DFT results

We ran HSE06 ΔSCF on r2SCAN+rVV10 geometries on a surface O atom (bonded to H and Si, and to Fe of the adsorbate; donating an H bond to O; 0.3 Å below the adsorbate-free surface's top heavy atom) beside the adsorbed product of the step Fe(CO)5 → Fe(CO)4* + CO on hydroxylated α-cristobalite SiO2(101) (single silanols, 4.9 OH/nm²) (coverage 0.61 per nm²) (remark: its lab check passed, but had no case like this; the product may have lower forms; less sure, as electrons probably drifted into a level that the hole pulls down) and found that its EB(O 1s) (adsorbate-free surface E_vac = 0, calibrated to one experimental line) is 538.97 eV and its O 1s chemical shift referenced to the substrate's own O 1s line is 1.02 eV.
We ran BEEF-vdW on rescaled rev-vdW-DF2 geometries on Pd in place of one N atom 2.1 Å below the TiN(100) surface (remark: the same calculation in rev-vdW-DF2 missed its lab check on pure metals) and found that its replacement energy of N by Pd, with solid Pd as the Pd source and gaseous NH3 minus 3/2 H2 as the N reservoir is 5.88 eV and its seg. energy (ref. like site at depth 4.3 Å, negative favors this site) is -0.09 eV.
We ran r2SCAN on HSE06 geometries on a substitutional rhodium impurity at the gallium site (Rh(Ga)) in monoclinic Ga2O3 (charge +1, spin 1/2, on the Ga site with 6 O at a mean 2.00 Å, about Cs symmetry, nucleus: Ga with 6 O at 1.92 to 2.13 Å, 3.12 Å from the atom with the most spin, mean of 2 alike) (remark: the isotropic part lacks core polarization; in a test radical the isotropic part was over 25% off the all-electron value) and found that its isotropic hyperfine parameter a(⁶⁹Ga) is 13.5 MHz and its dipolar hyperfine coupling T(⁶⁹Ga) (A∥ = A_iso + 2T) is 1.10 MHz.
When Ar at the (10-12)[1-210] symmetric tilt grain boundary of hcp Ru (substituting for Ru 2.9 Å from the boundary plane, one solute atom per 0.69 nm²) is calculated with r2SCAN meta-GGA (remark: this method missed its lab check), the segregation energy ΔE_seg from a bulk Ru substitutional site (negative if bound) is -0.61 eV.
When Cl on Te's site next to interstitial H in zinc-blende CdTe (F-43m) (charge 0, Cs symmetry, local vibrational mode: the 2nd highest of 4, a bend or wag of H across its bonds to Cd and Cd) is calculated with r2SCAN meta-GGA, the kinetic energy distribution (KED) fraction for the H atom in the defect is 0.98, the kinetic energy distribution (KED) fraction for the Cl atom in the defect is 0.02 and the tilt of the defect H atom's oscillation direction away from ⟨100⟩ is 3 degrees.
We ran HSE06 hybrid DFT on a complex of carbon on the silicon site and a substitutional oxygen impurity at the carbon site (C(Si)–O(C)) in zinc-blende CSi (3C polytype, charge +1, spin 1/2, about C3v symmetry, nucleus: C with 3 C at 1.56 Å, part of the defect and with the most spin) and found that its ¹³C Fermi contact term a is 78.2 MHz, its anisotropic ¹³C HFC A_aniso (A∥ = A_iso + 2A_aniso) is 46.6 MHz, its atomic spin population (Voronoi partitioning) is 0.444 electrons, its integrated s spin density inside the atomic PAW sphere is 0.020 electrons and its spin-up minus spin-down p occupation in the atom's PAW sphere is 0.253 electrons.
We ran r2SCAN meta-GGA on H interstitial in 3:1:2 (In:Si:Zn) amorphous In-Si-Zn oxide (mean over sites) (remark: a learned potential made the glass; not checked against measurements; leaves out levels buried in the valence band, so may be too shallow; some of its traps are shallow in r2SCAN, and may ionise in a larger cell) and found that its occupied KS defect state energy referenced to the conduction-band minimum in the -1 charge state, as OH beside two trapped electrons is -0.37 eV.
When a complex of a substitutional gallium impurity at the zirconium site and a substitutional niobium impurity at the zirconium site (Ga(Zr)–Nb(Zr)) in monoclinic O2Zr (charge -1, spin 1/2, about C1 symmetry, nucleus: O with 1 Nb at 2.00 Å and 2 Zr at 2.10 to 2.14 Å, 2.0 Å from the atom with the most spin) is calculated with r2SCAN on HSE06 geometries (remark: in a test radical the isotropic part was over 25% off the all-electron value), the a_iso(¹⁷O) is 0.91 MHz and the electron–nuclear dipolar coupling constant T for ¹⁷O (A∥ = A_iso + 2T) is -3.33 MHz.
When the band of the bend of OH bonded to Hf and two La (the 3rd highest in wavenumber of 4 such; one mode per cell) at the reacting site after the step O-HfCl3* + H2O → O-HfCl2(OH)* + HCl (earlier: HfCl4 binds at O-H and loses Cl as HCl) on hydroxylated (0001) surface of hexagonal La2O3 with 10.0 OH groups per square nanometer (1.2 nm² cell) is calculated with r2SCAN+rVV10 (remark: such values missed their lab check in r2SCAN+rVV10; one of several forms of this termination; the product may have lower forms; less sure, as it couples to atoms that were held), the harm. freq. is 735 cm^-1 and the harmonic frequency of the deuterated isotopologue (D replacing H) is 537 cm^-1.
When O at a vacancy of Ni near Ni on Al's site in NiAl (Pm-3m) is calculated with r2SCAN meta-GGA, the relaxation volume V_rel calculated with a supercell of 216 lattice sites is -2.2 Å^3, the nearest defect atom–Al distance is 1.95 angstrom and the Q_Bader(O), defect atom is -1.76 e.
When dissolved Pt in WC (P-6m2) (rich limits set by the pure elements or spontaneous vacancies, ignoring other compounds) is calculated with PBEsol on r2SCAN geometries (remark: not checked against measurements), the Q_int (equilibrium, W-rich, from the most stable site) is 10.15 eV and the Q_int (equilibrium, C-rich, from the most stable site) is 10.64 eV.
When cyclo[CH2CH2CH2CHCH]* + * → cyclo[CH2CH2CHCHCH]* + H* over Rh(100) is calculated with harmonic transition-state theory on r2SCAN+rVV10//rev-vdW-DF2 (remark: the same calculation in rev-vdW-DF2 missed its lab check on barriers), the log10(k1/s⁻¹), forward step, T = 200 °C is 11.1, the log10(k1/s⁻¹), forward step, T = 300 °C is 11.5, the log10(k1/s⁻¹), forward step, T = 400 °C is 11.7, the log10 of the reverse reaction rate per site in s⁻¹ at unit coverages and 300 °C is 6.4 and the base-10 logarithm of the reactive sticking coefficient at 300 °C is 0.0.
When P-4m2 Si3Ge with 7.5×10²⁰ Be atoms/cm³ occupying 6.25% of the Ge positions (ordered alloy, periodic array of neutral dopants, at the undoped r2SCAN lattice, no spin-orbit coupling) is calculated with r2SCAN meta-GGA (remark: not checked against measurements), the Ec(0.33 of Γ→Z) − E_CBM in the undoped host is 0.189 eV and the change in the conduction valley energy at 0.33 of the Γ→Z path relative to the band edge due to doping is -0.025 eV.
We ran r2SCAN+rVV10 on rescaled r2SCAN geometries on I trapped at a vacancy of Ta in TaC (Fm-3m) (I next to 6 C, including the vacancy's formation, I taken from I2 gas, removed Ta referred to the pure element) (remark: not checked against measurements) and found that its heat of solution without zero-point correction is 10.07 eV and its heat of solution with the ZPE correction calculated in r2SCAN is 10.09 eV.
When Br migration by the interstitial mechanism in Ni3Al (Pm-3m) (on the way Br takes a site of Ni and pushes that atom out, under 1 bar of Br2, as if the solution stayed dilute and no compound formed) is calculated with r2SCAN+rVV10 + harmonic transition-state theory on rescaled r2SCAN geometries and vibrations (remark: not checked against measurements; run without spin, though r2SCAN would give the crystal moments; the small cell strains the interstitial, raising its energy; the small cell strains the saddle, raising its energy), the log10 permeability in atoms/(m·s) at 100 °C is -70.8, the log10 permeability in atoms/(m·s) at 400 °C is -31.5 and the log10 permeability in atoms/(m·s) at 800 °C is -13.3.
We ran r2SCAN+rVV10 on Si(111) terminated with 1 ML F (one per top Si atom) and carrying an extra 10.4 F/nm² (1.15 nm² cell) (remark: a rebuilt layer, which a real surface needn't reach; this method missed its lab check on level shifts) and found that its change in vacuum level on surface modification, aligned to the potential in the slab interior is -0.33 eV.
We ran RPBE on hexagonal Be (P63/mmc) (in shear on (0001) along [1-100], other stresses relaxed) and found that its true stress in shear at 14.9% strain is 16.1 GPa, its true stress in shear at 15.8% strain is 15.4 GPa and its true stress in shear at 17.5% strain is 12.2 GPa.
When the O recoil in GaInO4Zn (layered, Ga/Zn-ordered structure, axes b < a < c, bonded to 3 In and 1 Zn, 182-atom cell at 0 K, kicked about 3° off [001], 60° from pointing at a bonded neighbour, on a line that passes 1.7 Å from the Zn atom 4.1 Å ahead) is calculated with r2SCAN molecular dynamics (remark: this method missed its lab check in oxides; may be off, as a trajectory didn't conserve energy well; from the kinematics of one head-on collision with a free atom), the threshold H ion energy for any lasting displacement damage is 61.4 eV, the threshold He ion energy for any lasting displacement damage is 21.4 eV, the threshold B ion energy for any lasting displacement damage is 14.2 eV, the threshold F ion energy for any lasting displacement damage is 13.8 eV, the threshold Ar ion energy for any lasting displacement damage is 16.8 eV and the threshold As ion energy for any lasting displacement damage is 23.6 eV.
When a complex of a substitutional fluorine impurity at the oxygen site and a substitutional hafnium impurity at the aluminum site (F(O)–Hf(Al)) in sapphire (Al2O3) (in its lowest form at each charge) is calculated with r2SCAN meta-GGA (remark: not checked against measurements), the lowest eigenvalue of the elastic dipole tensor in charge state 0 (positive for lattice expansion) is 21.6 eV, the median of the three elastic dipole tensor eigenvalues for the defect with charge 0 (positive when the crystal tends to expand) is 31.1 eV and the largest eigenvalue of the defect force-dipole tensor at charge 0 (positive when the defect expands the lattice) is 33.8 eV.
When an O atom (bonded to 2 In and 1 Ga; 3.97 Å from the defect) at an O vacancy holding one H (charge -1; as H on metal; the missing O was bonded to 2 In and 2 Ga; nearest metals In at 1.8 Å, Ga at 2.0 Å, In at 2.1 Å, Ga at 2.5 Å and Ga at 3.7 Å) in a-InGaO (In:Ga = 1:2) is calculated with r2SCAN meta-GGA (remark: not checked against measurements; a learned potential made the glass; metals trap two of the electrons, and in HSE06 such forms are almost never as stable as charge +1; without the cell's charged background, about 0.2 eV higher per unit of positive charge; with the core hole its sign may differ), the initial-state O 1s core-level binding energy shift relative to the O average in the defect-free film is -0.24 eV and the ΔEB(O 1s, initial state) with respect to the same site in the defect-free cell is 0.09 eV.
We ran r2SCAN ΔSCF on a metal with a share of the trapped electrons at interstitial H (charge -1; with two electrons trapped on metals) in a-GaZnO (Ga:Zn = 2:1) (remark: not checked against measurements; a learned potential made the glass; without the cell's charged background, about 0.2 eV higher per unit of positive charge; some sites may ionize in a larger cell; some sites aren't minima in HSE06; most sites include a lasting rearrangement of the glass) and found that its Zn 2p XPS binding-energy shift from the element's average in the defect-free film (mean over 21 Zn-occupied sites) is -0.27 eV, its lower end of the range of Zn 2p binding-energy shifts ΔEb at 21 Zn sites (zero at the Zn mean of the film without defects) is -0.92 eV, its ΔBE(Zn 2p) relative to the Zn mean in the defect-free film (max of 21 Zn sites) is 0.34 eV, its mean Zn 2p binding energy of the 3 sites bound to 2 O minus that of all Zn atoms in the defect-free film is -0.15 eV and its mean Zn 2p binding energy of the 18 sites bound to 3 O minus that of all Zn atoms in the defect-free film is -0.29 eV.
We ran PBEsol ΔSCF on r2SCAN+rVV10 geometries on a Cl atom (in Cl5Si2; bonded to Si; one of 5 alike) of the adsorbed product of the step O-H* + Si2Cl6 → O-Si(SiCl3)Cl2* + HCl (SiCl3 = trichlorosilyl) on (001)-oriented anatase TiO2 after surface hydroxylation (4.7 × 10¹⁴ terminal OH groups/cm²) (coverage 0.78 per nm²) (remark: its lab check passed, but had no case like this; the real surface's full reconstruction is left out; the product may have lower forms) and found that its EB(Cl 2p3/2) (adsorbate-free surface E_vac = 0, calibrated to one experimental line) is 205.26 eV.
When the reaction AlCpI2* → AlCpI* + I* on Al-terminated D023-ZrAl3(110) is calculated with r2SCAN+rVV10//rev-vdW-DF2 (remark: the same calculation in rev-vdW-DF2 missed its lab check), the intrinsic activation energy of the surface step, from the adsorbed reactant is 0.09 eV and the transition-state level on the energy profile, with the gas-phase reactant as zero is -2.34 eV.
When the transition state for the gas-phase protolysis reaction MoHCl3 + H2 → MoH2Cl2 + HCl (triplet path) is calculated with ωB97X-D3(BJ), the absolute value of the imaginary frequency is 599 cm^-1, the internuclear distance R(Mo–H) of the additional bond between the two reactant fragments is 1.99 angstrom, the MBO of the extra Mo–H bond between the two reactants is 0.19, the q_Hirshfeld (first reactant fragment) is -0.02 e and the α minus β electron population on the first reactant's atoms is 1.97.